We ran r2SCAN+rVV10 on a regular Si-O bond near the interface of SiO$_2$ on the polar faces of 4H-SiC (1.7 Å into the amorphous SiO2 from interface 1, the Si face, (0001), of 4H-SiC against SiO2, total charge 0, reaction: among the atoms of Si-O + HF, a step that breaks F-H and forms Si-F and O-H) (remark: one path at one site in one model; not checked against measurements) and found that its reaction energy (final less initial state) is 0.90 eV.
We ran PBEsol on HSE06 geometries on the Zn$_{\mathrm{Al}}$–V$_{\mathrm{N}}$ center in wurtzite AlN [P6$_3$mc, no. 186] (charge +1, spin 1/2, about Cs symmetry, nucleus: Al with 3 N at 1.84 to 1.85 Å, with the most spin, mean of 2 alike) (remark: the isotropic part lacks core polarization) and found that its isotropic ²⁷Al hyperfine coupling a is 81.6 MHz and its axial ²⁷Al hyperfine coupling b (A∥ = a + 2b) is 13.4 MHz.
When an m-Hf$_{0.5}$Zr$_{0.5}$O$_2$ (111) slab in vacuum (P21/c, 6 cation layers) (Hf and Zr in alternate planes, bare, 2 Y on Hf sites and 1 O vacancy per 49 Å² cell, dopants in the outermost cation layer) is calculated with r2SCAN on r2SCAN+rVV10 geometries (remark: the same calculation in r2SCAN+rVV10 missed its lab check), the segregation energy from the film's middle (negative if favorable) is -0.984 eV per Y.
We ran r2SCAN+rVV10 on a Cl atom (bonded to Al of the surface; one of 2 alike) of reacted WOCl4 (split into Cl2OW (on Al and O) and 2 × Cl (on Al)) on clean α-Al$_2$O$_3$(0001) surface (coverage = 0.73/nm2) (remark: other products may be lower) and found that its bond length Cl-Al (to the surface) is 2.13 Å and its height above the adsorbate-free surface's top heavy atom is 2.6 Å.
When a Zn atom (bonded to 4 O; 3.55 Å from the defect) at two interstitial H from a split H2 (charge 0; as one H on metal and a hydroxyl; the metals nearest to either H are Zn at 1.6 Å, Zn at 2.4 Å, Zn at 2.4 Å, Zn at 2.5 Å and In at 2.6 Å) in indium zinc oxide (amorphous, 1 In per 2 Zn) is calculated with DFT-r2SCAN (remark: such values missed their lab check; a learned potential made the glass), the quadrupole coupling C_Q of ⁶⁷Zn is 41.6 MHz and the field-gradient asymmetry η is 0.28.
We ran optB88-vdW//rev-vdW-DF2 on atomic H adsorbed on Ru(10-15) precovered with 1.2 dmbd per nm² (1.69 nm² cell, dmbd: 2,3-dimethylbutadiene) (remark: the same calculation in rev-vdW-DF2 missed its lab check on clean surfaces; the clean surface's cell may differ in width) and found that its change in adsorption energy from the clean surface (positive if weaker) is -0.04 eV.
When an extra Rh atom in amorphous SiOₓ with x = 1.75 (charge +1, Fermi level at mid-gap, mean over cells' lowest sites) is calculated with DD-PBE0 on r2SCAN geometries (remark: not checked against measurements; the glass is a bond-switching model), the solution energy (against a free Rh atom) is -1.58 eV.
When AlCl3 adsorbed on Al-terminated Al3Ti(110) precovered with 15.0 F per nm² (1.4 nm² cell) is calculated with r2SCAN+rVV10//rev-vdW-DF2 (remark: the same calculation in rev-vdW-DF2 missed its lab check on clean surfaces; the surface itself rearranges; the layer rearranges into a lower form than its reference; an adsorbed state may be short-lived; may include a further rebuilding of the surface), the adsorption energy (negative if bound) is -1.24 eV.